DFT results

DFT-r2SCAN gives CaTa2Ir2 (space group I4/mmm) a principal EFG component Vzz at the Ca site of 1.26 ×10²¹ V/m², a ηQ(Ca) of 0.00, a modulus of the calcium nuclear quadrupole coupling e²Qq/h of 1.24 MHz, a highest zero-field quadrupole resonance frequency of the Ca nuclei of 0.267 MHz, a principal EFG component Vzz at the Ta site of 24.2 ×10²¹ V/m² and a ηQ(Ta) of 0.00.
DFT-r2SCAN gives Ba2MnPt4Ga3 (space group P-4m2) a principal EFG component Vzz at the Ba site of 1.70 ×10²¹ V/m², a ηQ(Ba) of 0.63, a modulus of the barium nuclear quadrupole coupling e²Qq/h of 9.67 MHz, a highest zero-field quadrupole resonance frequency of the Ba nuclei of 5.14 MHz, a principal EFG component Vzz at the Mn site of 2.99 ×10²¹ V/m² and a ηQ(Mn) of 0.00.
DFT-r2SCAN predicts that Y166 (space group P6/mmm) has a principal EFG component Vzz at the Y site of -1.85 ×10²¹ V/m², a ηQ(Y) of 0.00, a principal EFG component Vzz at the Mn site of -2.57 ×10²¹ V/m², a ηQ(Mn) of 0.08, a modulus of the manganese nuclear quadrupole coupling e²Qq/h of 20.5 MHz and a highest zero-field quadrupole resonance frequency of the Mn nuclei of 6.15 MHz.
r2SCAN+U predicts that ZnNi2O3(O2) (space group C2/m) has a principal EFG component Vzz at the Zn site of -8.00 ×10²¹ V/m², a ηQ(Zn) of 0.38, a modulus of the zinc nuclear quadrupole coupling e²Qq/h of 23.6 MHz and a highest zero-field quadrupole resonance frequency of the Zn nuclei of 6.89 MHz.
DFT-r2SCAN predicts that V2Ni6Cu (space group P42/mnm) has a principal EFG component Vzz at the V site of 0.93 ×10²¹ V/m², a ηQ(V) of 0.44, a modulus of the vanadium nuclear quadrupole coupling e²Qq/h of 1.16 MHz, a highest zero-field quadrupole resonance frequency of the V nuclei of 0.245 MHz, a principal EFG component Vzz at the Cu site of -2.96 ×10²¹ V/m² and a ηQ(Cu) of 0.16.
DFT-r2SCAN predicts that Sr2Au3Ga4Ge (space group P-4m2) has a principal EFG component Vzz at the Sr site of 2.33 ×10²¹ V/m², a ηQ(Sr) of 0.83, a modulus of the strontium nuclear quadrupole coupling e²Qq/h of 17.2 MHz, a highest zero-field quadrupole resonance frequency of the Sr nuclei of 2.70 MHz, a principal EFG component Vzz at the Ge site of -11.8 ×10²¹ V/m² and a ηQ(Ge) of 0.00.
DFT-r2SCAN gives Co2SnGe (space group P21/c) a principal EFG component Vzz at the Sn site of -9.20 ×10²¹ V/m², a ηQ(Sn) of 0.69, a principal EFG component Vzz at the Ge site of -7.37 ×10²¹ V/m², a ηQ(Ge) of 0.77, a modulus of the germanium nuclear quadrupole coupling e²Qq/h of 34.9 MHz and a highest zero-field quadrupole resonance frequency of the Ge nuclei of 5.54 MHz.
DFT-r2SCAN gives MgHfZn17 (space group R3m) a principal EFG component Vzz at the Mg site of 1.06 ×10²¹ V/m², a ηQ(Mg) of 0.00, a modulus of the magnesium nuclear quadrupole coupling e²Qq/h of 5.11 MHz, a highest zero-field quadrupole resonance frequency of the Mg nuclei of 1.53 MHz, a principal EFG component Vzz at the Hf site of 4.75 ×10²¹ V/m² and a ηQ(Hf) of 0.00.
r2SCAN+rVV10 predicts that RbCaZnI5 (space group C2/c) has a principal EFG component Vzz at the Rb site of 3.53 ×10²¹ V/m², a ηQ(Rb) of 0.25, a modulus of the rubidium nuclear quadrupole coupling e²Qq/h of 11.4 MHz, a highest zero-field quadrupole resonance frequency of the Rb nuclei of 5.75 MHz, a principal EFG component Vzz at the Ca site of -2.38 ×10²¹ V/m² and a ηQ(Ca) of 0.27.
DFT-r2SCAN gives CaMg2Pd2As2 (space group R-3m) a principal EFG component Vzz at the Ca site of 0.46 ×10²¹ V/m², a ηQ(Ca) of 0.00, a modulus of the calcium nuclear quadrupole coupling e²Qq/h of 0.450 MHz, a highest zero-field quadrupole resonance frequency of the Ca nuclei of 0.096 MHz, a principal EFG component Vzz at the Mg site of 0.95 ×10²¹ V/m² and a ηQ(Mg) of 0.00.
DFT-r2SCAN predicts that Ti4Co2In5 (space group P2/m) has a principal EFG component Vzz at the Co site of 6.36 ×10²¹ V/m², a ηQ(Co) of 0.54, a modulus of the cobalt nuclear quadrupole coupling e²Qq/h of 64.6 MHz and a highest zero-field quadrupole resonance frequency of the Co nuclei of 13.4 MHz.
r2SCAN+rVV10 predicts that LaMo6Te8 (space group R-3) has a principal EFG component Vzz at the La site of -9.01 ×10²¹ V/m², a ηQ(La) of 0.00, a modulus of the lanthanum nuclear quadrupole coupling e²Qq/h of 44.9 MHz, a highest zero-field quadrupole resonance frequency of the La nuclei of 9.62 MHz, a principal EFG component Vzz at the Mo site of -3.66 ×10²¹ V/m² and a ηQ(Mo) of 0.39.
DFT-r2SCAN predicts that RhInGa (space group Pnma) has a principal EFG component Vzz at the Rh site of 3.53 ×10²¹ V/m², a ηQ(Rh) of 0.93, a principal EFG component Vzz at the In site of -6.88 ×10²¹ V/m², a ηQ(In) of 0.33, a modulus of the indium nuclear quadrupole coupling e²Qq/h of 128 MHz and a highest zero-field quadrupole resonance frequency of the In nuclei of 21.2 MHz.
DFT-r2SCAN predicts that Rb3Cd4F12 (space group Im-3m) has a principal EFG component Vzz at the F site of 12.3 ×10²¹ V/m² and a ηQ(F) of 0.05.
r2SCAN+U gives BiCuNiO4 (space group Imma) a principal EFG component Vzz at the Bi site of -31.4 ×10²¹ V/m², a ηQ(Bi) of 0.76, a modulus of the bismuth nuclear quadrupole coupling e²Qq/h of 320 MHz, a highest zero-field quadrupole resonance frequency of the Bi nuclei of 50.8 MHz, a principal EFG component Vzz at the Cu site of 1.18 ×10²¹ V/m² and a ηQ(Cu) of 0.75.
DFT-r2SCAN gives KLiPO3F·H2O (space group P21/c) a principal EFG component Vzz at the K site of -1.22 ×10²¹ V/m², a ηQ(K) of 0.46, a modulus of the potassium nuclear quadrupole coupling e²Qq/h of 1.79 MHz, a highest zero-field quadrupole resonance frequency of the K nuclei of 0.924 MHz, a principal EFG component Vzz at the Li site of 0.073 ×10²¹ V/m² and a ηQ(Li) of 0.63.